Calculated properties

[r2SCAN+rVV10] NiAsTe4 in P2/m: tellurium 5s occupation number per atom = 1.9, centre of gravity of the occupied Te 5s states with respect to the Fermi energy = -11.33 eV, tellurium 5p occupation number per atom = 4.1, centre of gravity of the occupied Te 5p states with respect to the Fermi energy = -3.04 eV
[r²SCAN] ordered SrIn₂.₅Ga₁.₅ in P4̄m2: indium 5s occupation number per atom = 1.1, centre of gravity of the occupied In 5s states with respect to the Fermi energy = -5.97 eV, indium 5p occupation number per atom = 2.2, centre of gravity of the occupied In 5p states with respect to the Fermi energy = -3.29 eV, gallium 4s occupation number per atom = 1.1, centre of gravity of the occupied Ga 4s states with respect to the Fermi energy = -6.50 eV
[r2SCAN+rVV10] In2HfI2Cl4 in C2/m: indium 5s occupation number per atom = 2.0, normalized first moment of the occupied In 5s projected density of states about the VBM = -2.36 eV, indium 5p occupation number per atom = 0.8, hafnium 5d occupation number per atom = 2.5, iodine 5p occupation number per atom = 5.2, normalized first moment of the occupied I 5p projected density of states about the VBM = -1.61 eV
[r²SCAN] MgRh₃Ir₂ in C2/m: rhodium 4d occupation number per atom = 8.3, centre of gravity of the occupied Rh 4d states with respect to the Fermi energy = -2.95 eV, iridium 5d occupation number per atom = 7.9, centre of gravity of the occupied Ir 5d states with respect to the Fermi energy = -3.58 eV
[r2SCAN+rVV10] C₁₄H₁₀N₂O₆V in P1̄: carbon 2p occupation number per atom = 2.5, normalized first moment of the occupied C 2p projected density of states about the VBM = -5.72 eV, oxygen 2p occupation number per atom = 4.7, normalized first moment of the occupied O 2p projected density of states about the VBM = -4.56 eV
[r²SCAN] CoRhGa₂ in Fm3̄m: gallium 4p occupation number per atom = 2.2, centre of gravity of the occupied Ga 4p states with respect to the Fermi energy = -4.56 eV
[r²SCAN] CaSnGe in P3m1: germanium 4p occupation number per atom = 3.3, centre of gravity of the occupied Ge 4p states with respect to the Fermi energy = -3.39 eV
[r2SCAN+rVV10] BaHg₂Br₆ in C2/c: barium 5p occupation number per atom = 6.0, normalized first moment of the occupied Ba 5p projected density of states about the VBM = -11.57 eV, mercury 5d occupation number per atom = 9.9, normalized first moment of the occupied Hg 5d projected density of states about the VBM = -5.58 eV, bromine 4p occupation number per atom = 5.6, normalized first moment of the occupied Br 4p projected density of states about the VBM = -1.37 eV
[r2SCAN+rVV10] Ca8Sb5Te in I-4: tellurium 5p occupation number per atom = 5.3, centre of gravity of the occupied Te 5p states with respect to the Fermi energy = -2.67 eV
[r²SCAN] Na₂MnV₂S₆ in C2/m: manganese 3d occupation number per atom = 5.2, centre of gravity of the occupied Mn 3d states with respect to the Fermi energy = -3.80 eV, vanadium 3d occupation number per atom = 3.6, centre of gravity of the occupied V 3d states with respect to the Fermi energy = -2.07 eV, sulfur 3p occupation number per atom = 4.8, centre of gravity of the occupied S 3p states with respect to the Fermi energy = -3.27 eV
[r²SCAN] Gd₂Co₂Al in Immm: aluminum 3p occupation number per atom = 2.4, centre of gravity of the occupied Al 3p states with respect to the Fermi energy = -2.23 eV
[r²SCAN] MgAu2In in Pm: gold 5d occupation number per atom = 9.7, centre of gravity of the occupied Au 5d states with respect to the Fermi energy = -5.00 eV, indium 5s occupation number per atom = 1.4, centre of gravity of the occupied In 5s states with respect to the Fermi energy = -5.75 eV, indium 5p occupation number per atom = 2.5, centre of gravity of the occupied In 5p states with respect to the Fermi energy = -3.78 eV
[r2SCAN+rVV10] PdAsTe₄ in P2/m: palladium 4d occupation number per atom = 9.1, centre of gravity of the occupied Pd 4d states with respect to the Fermi energy = -3.85 eV, arsenic 4s occupation number per atom = 1.8, centre of gravity of the occupied As 4s states with respect to the Fermi energy = -10.95 eV, arsenic 4p occupation number per atom = 3.1, centre of gravity of the occupied As 4p states with respect to the Fermi energy = -4.35 eV
[r2SCAN+U] MnPtSbO₆ in C2/c: manganese 3d occupation number per atom = 4.9, normalized first moment of the occupied Mn 3d projected density of states about the VBM = -4.01 eV, platinum 5d occupation number per atom = 7.6, normalized first moment of the occupied Pt 5d projected density of states about the VBM = -4.08 eV, antimony 5s occupation number per atom = 0.7, normalized first moment of the occupied Sb 5s projected density of states about the VBM = -8.69 eV
[r²SCAN] LaCoSiN in P4/nmm: lanthanum 5d occupation number per atom = 1.7, centre of gravity of the occupied La 5d states with respect to the Fermi energy = -3.18 eV, lanthanum 4f occupation number per atom = 0.2, centre of gravity of the occupied La 4f states with respect to the Fermi energy = -2.43 eV, cobalt 3d occupation number per atom = 8.0, centre of gravity of the occupied Co 3d states with respect to the Fermi energy = -1.88 eV
[r²SCAN] Ca₂Zn₂Al in C2/m: zinc 3d occupation number per atom = 10, centre of gravity of the occupied Zn 3d states with respect to the Fermi energy = -7.35 eV, aluminum 3p occupation number per atom = 3.4, centre of gravity of the occupied Al 3p states with respect to the Fermi energy = -2.12 eV